Simulation summary

crystal, space group, method, result
Na₂Ge₃P₃, "C2/m, No. 12", r²SCAN+rVV10, lowest zone-center optical phonon frequency 49 1/cm; highest Γ-point phonon frequency including LO–TO splitting 394 1/cm
Ba₇Ga₂(PO₄)₆, "R3, No. 146", r2SCAN, lowest zone-center optical phonon frequency 44 1/cm; highest zone-centre vibrational wavenumber excluding the longitudinal-optical (LO) shift 1118 1/cm
K₄Li₃Be₃(BF₄)F₁₂, "P4̄3n, No. 218", r²SCAN+rVV10, lowest zone-center optical phonon frequency -28 1/cm; highest Γ-point phonon frequency including LO–TO splitting 1093 1/cm
GaTeCl, "Cmc2₁, No. 36", r²SCAN+rVV10, lowest zone-center optical phonon frequency 61 1/cm; highest Γ-point phonon frequency including LO–TO splitting 374 1/cm
LiAuSe, Fddd, r²SCAN+rVV10, lowest zone-center optical phonon frequency 7 1/cm; highest Γ-point phonon frequency including LO–TO splitting 343 1/cm
NaBa₃Cl₇, "P6₃, No. 173", r²SCAN+rVV10, lowest zone-center optical phonon frequency 41 1/cm; highest Γ-point phonon frequency including LO–TO splitting 284 1/cm; average frequency ω_avg of the polar lattice vibrations 110 1/cm
fluorite-type barium fluoride, -, r²SCAN+rVV10, lowest zone-center optical phonon frequency 193 1/cm; highest Γ-point phonon frequency including LO–TO splitting 347 1/cm
MgS₂O₇ (magnesium pyrosulfate), "P1̄, No. 2", r²SCAN+rVV10, lowest zone-center optical phonon frequency 67 1/cm; highest Γ-point phonon frequency including LO–TO splitting 1384 1/cm
Cs₂AgBiI₆ (cesium silver bismuth iodide), "I4/m, No. 87", r²SCAN+rVV10, lowest zone-center optical phonon frequency 24 1/cm; highest Γ-point phonon frequency including LO–TO splitting 140 1/cm
NaAlSe₂, "I4/mcm, No. 140", r²SCAN+rVV10, lowest zone-center optical phonon frequency 75 1/cm; highest Γ-point phonon frequency including LO–TO splitting 413 1/cm
KGe2SiP3, Pmc21, r²SCAN+rVV10, lowest zone-center optical phonon frequency 46 1/cm; highest Γ-point phonon frequency including LO–TO splitting 516 1/cm
Ni₃CdBiS₂, "R3̄m, No. 166", PBEsol, lowest zone-center optical phonon frequency 62 1/cm; highest zone-centre vibrational wavenumber excluding the longitudinal-optical (LO) shift 397 1/cm
K4Te3, R-3m, r²SCAN+rVV10, lowest zone-center optical phonon frequency 33 1/cm; highest Γ-point phonon frequency including LO–TO splitting 150 1/cm
K₂Na(BF₄)₃, "P2₁3, No. 198", r²SCAN+rVV10, lowest zone-center optical phonon frequency -32 1/cm; highest Γ-point phonon frequency including LO–TO splitting 1157 1/cm
Hg₂As₃Br, "C2/c, No. 15", r²SCAN+rVV10, lowest zone-center optical phonon frequency 31 1/cm; highest Γ-point phonon frequency including LO–TO splitting 263 1/cm
InGaSe₂, "Pmn2₁, No. 31", r²SCAN+rVV10, lowest zone-center optical phonon frequency 43 1/cm; highest Γ-point phonon frequency including LO–TO splitting 271 1/cm
MgF₂ (magnesium fluoride), "I4/m, No. 87", r²SCAN+rVV10, lowest zone-center optical phonon frequency 117 1/cm; highest Γ-point phonon frequency including LO–TO splitting 608 1/cm
LiSrSb, "Pnma, No. 62", r²SCAN+rVV10, lowest zone-center optical phonon frequency 64 1/cm; highest Γ-point phonon frequency including LO–TO splitting 349 1/cm; average frequency ω_avg of the polar lattice vibrations 117 1/cm
Mg₉Se₈I₂, "R3̄m, No. 166", r²SCAN+rVV10, lowest zone-center optical phonon frequency 20 1/cm; highest Γ-point phonon frequency including LO–TO splitting 331 1/cm; minimum eigenvalue of the static dielectric tensor 10.76
Pb₂HgO₂Br₂, "C2/m, No. 12", r²SCAN+rVV10, lowest zone-center optical phonon frequency 52 1/cm; highest Γ-point phonon frequency including LO–TO splitting 580 1/cm; minimum eigenvalue of the static dielectric tensor 15.54
Cs₂CdGe₄, "Imm2, No. 44", r²SCAN+rVV10, lowest zone-center optical phonon frequency 23 1/cm; highest Γ-point phonon frequency including LO–TO splitting 272 1/cm
CsGaTe₂, "C2/c, No. 15", r²SCAN+rVV10, lowest zone-center optical phonon frequency 20 1/cm; highest Γ-point phonon frequency including LO–TO splitting 234 1/cm
Li2Si5O11, Aem2, r²SCAN+rVV10, lowest zone-center optical phonon frequency 56 1/cm; highest Γ-point phonon frequency including LO–TO splitting 1284 1/cm
La₂SiCl₂, "R3̄m, No. 166", r²SCAN+D4, lowest zone-center optical phonon frequency 75 1/cm; highest Γ-point phonon frequency including LO–TO splitting 308 1/cm; average frequency ω_avg of the polar lattice vibrations 151 1/cm